Calculations on RhCu2Zn4 (space group I4/mmm) (on the lattice of RhPt2Zn4) with PBEsol+DMFT yield a largest lasting moment of a d shell in the paramagnet of 0.031 μB, a largest instantaneous moment of a d shell of 1.018 μB and a mass enhancement of the quasiparticles of 1.032.

Calculations on 1T-NbTe2 (space group P-3m1) with PBEsol+DMFT yield a largest lasting moment of a d shell in the paramagnet of 0.220 μB, a largest instantaneous moment of a d shell of 1.786 μB and a mass enhancement of the quasiparticles of 1.168.

With PBEsol+DMFT, we obtain for RbMoTeO6 (space group P312, No. 149) a largest lasting moment of a d shell in the paramagnet of 0.380 μB, a largest instantaneous moment of a d shell of 1.593 μB and a mass enhancement of the quasiparticles of 1.608.

With PBEsol+DMFT, we obtain for Zr2TiMnAl3 (space group P6mm) a largest lasting moment of a d shell in the paramagnet of 2.342 μB and a largest instantaneous moment of a d shell of 2.937 μB.

With PBEsol+DMFT, we obtain for MnCoPtNi (space group P-1, No. 2) a largest lasting moment of a d shell in the paramagnet of 3.699 μB and a largest instantaneous moment of a d shell of 3.840 μB.

Calculations on FeCo2In4 (space group I4/mmm) with PBEsol+DMFT yield a largest lasting moment of a d shell in the paramagnet of 1.160 μB, a largest instantaneous moment of a d shell of 2.064 μB and a mass enhancement of the quasiparticles of 2.031.

Calculations on ZrMo3CN3 (space group P3m1, No. 156) with PBEsol+DMFT yield a largest lasting moment of a d shell in the paramagnet of 0.102 μB, a largest instantaneous moment of a d shell of 1.713 μB and a mass enhancement of the quasiparticles of 1.093.

Calculations on Co2N (space group Pnnm) (+5.4% shear strain between [001] and [100]) with PBEsol+DMFT yield a largest lasting moment of a d shell in the paramagnet of 0.281 μB, a largest instantaneous moment of a d shell of 1.543 μB and a mass enhancement of the quasiparticles of 1.615.

Calculations on CoCuSn4 (space group P4/mmm, No. 123) with PBEsol+DMFT yield a largest lasting moment of a d shell in the paramagnet of 0.172 μB, a largest instantaneous moment of a d shell of 1.355 μB and a mass enhancement of the quasiparticles of 1.213.

Calculations on Ti2SO2 (space group C2, No. 5) with PBEsol+DMFT yield a largest lasting moment of a d shell in the paramagnet of 0.188 μB, a largest instantaneous moment of a d shell of 1.421 μB and a mass enhancement of the quasiparticles of 1.313.

Calculations on iron diphosphide (space group I4/mcm, No. 140) with PBEsol+DMFT yield a largest lasting moment of a d shell in the paramagnet of 0.128 μB, a largest instantaneous moment of a d shell of 1.663 μB and a mass enhancement of the quasiparticles of 1.192.

With PBEsol+DMFT, we obtain for SrRu2O6 (space group P-31m, No. 162) a largest lasting moment of a d shell in the paramagnet of 0.794 μB, a largest instantaneous moment of a d shell of 1.859 μB and a mass enhancement of the quasiparticles of 1.932.

With PBEsol+DMFT, we obtain for PbVO2H (space group P4/mmm) (remark: not the ground state) a largest lasting moment of a d shell in the paramagnet of 1.757 μB, a largest instantaneous moment of a d shell of 2.174 μB and a mass enhancement of the quasiparticles of 5.103.

Calculations on TiTa4 (space group R-3m, No. 166) ((0001) plane strained biaxially by -3.6%) with PBEsol+DMFT yield a largest lasting moment of a d shell in the paramagnet of 0.291 μB, a largest instantaneous moment of a d shell of 1.624 μB and a mass enhancement of the quasiparticles of 1.077.

With PBEsol+DMFT, we obtain for BaLaNiO4 (space group I4mm, No. 107) a largest lasting moment of a d shell in the paramagnet of 0.558 μB, a largest instantaneous moment of a d shell of 1.368 μB and a mass enhancement of the quasiparticles of 2.460.

Calculations on L12 TiCo3 ((111) plane strained biaxially by -3.6%) with PBEsol+DMFT yield a largest lasting moment of a d shell in the paramagnet of 0.331 μB, a largest instantaneous moment of a d shell of 1.617 μB and a mass enhancement of the quasiparticles of 1.614.

Calculations on In4Pd4BiSb3 (space group P-43m, No. 215) with PBEsol+DMFT yield a largest lasting moment of a d shell in the paramagnet of 0.027 μB, a largest instantaneous moment of a d shell of 0.690 μB and a mass enhancement of the quasiparticles of 1.008.

Calculations on B2 NiMn (space group Pm-3m, No. 221) (+1.5% [001] uniaxial strain) with PBEsol+DMFT yield a largest lasting moment of a d shell in the paramagnet of 3.638 μB and a largest instantaneous moment of a d shell of 3.769 μB.

Calculations on Cs2MoF5 (space group P4/mmm, No. 123) ((001) plane strained biaxially by +0.75%) with PBEsol+DMFT (remark: not the ground state) yield a largest lasting moment of a d shell in the paramagnet of 2.853 μB and a largest instantaneous moment of a d shell of 2.950 μB.

With PBEsol+DMFT, we obtain for Ta5Co (space group C2/m, No. 12) a largest lasting moment of a d shell in the paramagnet of 0.281 μB, a largest instantaneous moment of a d shell of 1.511 μB and a mass enhancement of the quasiparticles of 1.133.

With PBEsol+DMFT, we obtain for LaRhH6 (space group R-3m) a largest lasting moment of a d shell in the paramagnet of 0.048 μB and a largest instantaneous moment of a d shell of 1.121 μB.

With PBEsol+DMFT, we obtain for Ni7Ag (space group Fm-3m, No. 225) a largest lasting moment of a d shell in the paramagnet of 0.372 μB, a largest instantaneous moment of a d shell of 1.037 μB and a mass enhancement of the quasiparticles of 2.562.

Calculations on CaCrMnP2 (space group I-4m2, No. 119) with PBEsol+DMFT yield a largest lasting moment of a d shell in the paramagnet of 1.538 μB, a largest instantaneous moment of a d shell of 2.363 μB and a mass enhancement of the quasiparticles of 3.022.

With PBEsol+DMFT, we obtain for MnNi3Ga2 (space group P-3m1, No. 164) ((0001) plane strained biaxially by -0.75%) a largest lasting moment of a d shell in the paramagnet of 3.475 μB and a largest instantaneous moment of a d shell of 3.640 μB.

With PBEsol+DMFT, we obtain for NiMgS2 (space group P-4m2) a largest lasting moment of a d shell in the paramagnet of 0.370 μB, a largest instantaneous moment of a d shell of 1.135 μB and a mass enhancement of the quasiparticles of 1.755.

Calculations on L10 CoPt (space group P4/mmm) with PBEsol+DMFT yield a largest lasting moment of a d shell in the paramagnet of 1.407 μB, a largest instantaneous moment of a d shell of 1.850 μB and a mass enhancement of the quasiparticles of 3.273.

With PBEsol+DMFT, we obtain for CuAlGaO4 (space group Imma, No. 74) a largest lasting moment of a d shell in the paramagnet of 0.950 μB and a largest instantaneous moment of a d shell of 0.979 μB.

With PBEsol+DMFT, we obtain for manganese monosulfide (space group I-4m2, No. 119) a largest lasting moment of a d shell in the paramagnet of 4.674 μB and a largest instantaneous moment of a d shell of 4.707 μB.

Calculations on MgFeNi2C (space group P4/mmm) (-1% uniaxial strain along [100]) with PBEsol+DMFT yield a largest lasting moment of a d shell in the paramagnet of 0.760 μB, a largest instantaneous moment of a d shell of 1.827 μB and a mass enhancement of the quasiparticles of 1.887.

With PBEsol+DMFT, we obtain for MoNi2Al (space group P4/mmm, No. 123) a largest lasting moment of a d shell in the paramagnet of 0.125 μB, a largest instantaneous moment of a d shell of 1.772 μB and a mass enhancement of the quasiparticles of 1.269.

Calculations on Y4Co2Pt2BC (space group I4/mmm, No. 139) with PBEsol+DMFT yield a largest lasting moment of a d shell in the paramagnet of 0.351 μB, a largest instantaneous moment of a d shell of 1.490 μB and a mass enhancement of the quasiparticles of 1.341.

Calculations on NbVN2 (space group Imm2, No. 44) with PBEsol+DMFT yield a largest lasting moment of a d shell in the paramagnet of 0.058 μB, a largest instantaneous moment of a d shell of 1.666 μB and a mass enhancement of the quasiparticles of 1.198.